First-principles data

Formula & Space group & Case & Method & Remark & Result & experiment \\
\hline
epsilon-Fe$_{3}$Ge & - & Pd-on-Ge substitution, 1 in 6 & GGA-PBEsol & - & density of states within about 0.4 eV of the Fermi level 0.899 states/eV per atom; spin polarisation near the Fermi level -7.51 %; net spin moment of the cell 38.13 μB; largest spin moment on one atom 2.144 μB & - \\
GaCu$_{2}$Zr & P6$_{3}$/mmc & (10$\bar{1}$0) surface plane, 3.6 Å film & HSE & doubtful: it includes the strain energy of another functional's geometry & surface energy 2.0 J/m2 & - \\
Zr$_{6}$HfSc & P$\bar{6}$m2 & neutral Zr monovacancy (site 2 of 2), 24-atom cell, from the pure elements & GGA-PBEsol & - & formation energy 2.4 eV & - \\
SrTeO$_{4}$ & I4$_{1}$/a & - & HSE & - & calculated widest gap near the Fermi level 4.429 eV; calculated gap between filled and empty levels 4.429 eV & - \\
SrGe$_{2}$P$_{2}$ & R$\bar{3}$m & 2D form, 1 layer & rVV10 & - & cleavage energy 0.7 J/m2 & - \\
AgAuSc & P4/mmm & - & GGA-PBEsol & - & lowest optical phonon at the zone centre (negative if imaginary) 73.54 cm⁻¹ & - \\
ZnRh$_{2}$Y$_{3}$Mg$_{3}$ & P31m & Hf-on-Y substitution, 1 in 9 & GAM & - & density of states within about 0.4 eV of the Fermi level 0.670 states/eV per atom & - \\
AlZnPS & - & (11$\bar{2}$0)-oriented film, about 13 Å thick (on the ordered crystal's own axes), with N for the outermost P & LDA & - & calculated band gap 1.6 eV & - \\
hexagonal perovskite VCsCl$_{3}$ & - & (10$\bar{1}$0) surface plane, 12.4 Å film & GGA-PBEsol & not the ground state; doubtful: differences from other cells or methods may come from unequal k-meshes, smearings or other settings & net magnetic moment 0.5 μB/atom & - \\
Cu$_{2}$Pd$_{3}$V & - & (101)-oriented film, about 13 Å thick ({301} on the underlying tetragonal axes), with Au for the outermost Cu & GGA-PBEsol & - & work function 4.9 eV & - \\
monoclinic WO$_{3}$ & P2$_{1}$/c & Pd-on-W substitution (site 1 of 2), 1 in 8 & GGA-PBEsol & doubtful: the moment doesn't fit the electron count, so bands are partly filled on this k-mesh & calculated widest gap near the Fermi level 0.754 eV; calculated gap between filled and empty levels 0.000 eV & WO3 (P21/c): band gap 2.6 eV (n-type) \\
Mo$_{5}$WTa$_{2}$N$_{8}$ & P3m1 & - & r²SCAN & - & formation energy -0.6 eV/atom & - \\
NbTa$_{4}$Hf$_{3}$C$_{8}$ & Cm & - & HSE & - & density of states within about 0.4 eV of the Fermi level 0.232 states/eV per atom & - \\
Ni$_{2}$CoRu & R$\bar{3}$m & (10$\bar{1}$0) surface plane, 5.1 Å film & optPBE-vdW & - & calculated band gap 0.0 eV & - \\
NiZr$_{2}$Ge$_{2}$ & C2/m & (001) surface plane, 8.5 Å film & LDA & - & density of states within about 0.2 eV of the Fermi level 0.999 states/eV per atom & - \\
BaHfS3 & Cmmm & Bi substituting for Hf, 1 in 6 & rMS-RPBEl & - & calculated widest gap near the Fermi level 1.361 eV; calculated gap between filled and empty levels 0.000 eV & - \\